Q: What does LDA on r2SCAN+rVV10 geometries give for the TiB2/o-Hf0.5Zr0.5O2/TiB2 stack in short circuit ((001)-oriented Pca2_1 film, Ti-terminated (0001) electrodes) (film thickness 8 cation planes, chemically ordered alloy, AlB2-structured TiB2 strained in-plane to match the film, atomically sharp interfaces, single-domain state, P measured from cubic fluorite) (remark: the same calculation in HSE06 missed its lab check; a band edge is near the Fermi level in r2SCAN+rVV10, so carriers may spill into the film; electrons in the film probably pin an interface's barrier)?
A: The electron barrier height for polarization directed toward the interface is 0.15 eV.

Task: estimate the TASK on r2SCAN+rVV10 geometries result for the TiN/o-Hf0.5Zr0.5O2/TiN stack in short circuit ((001)-oriented Pca2_1 film, N-terminated (111) electrodes) (8 cation planes thick, ordered alloy, rock-salt TiN strained to fit the film, abrupt single-domain model, polarization counted from cubic fluorite, with 1/2 O added and 1/2 H added for each outermost cation at its top interface, polarized away from the top interface) (remark: the same calculation in HSE06 missed its lab check; an electrode reconstructed).
Answer: φBn at the interface where P points from the electrode into the film 3.77 eV, electron barrier height for polarization directed toward the interface 4.93 eV, EF − EV at the interface that the polarisation points away from 1.62 eV and hole injection barrier at the electrode to which the polarization points 0.46 eV